the monoclinic RaN2 (010) surface (space group C2/c, monoclinic) (4.5 Å thick) was studied in rMS-RPBEl, where its E_vac − EF equals 1.17 eV.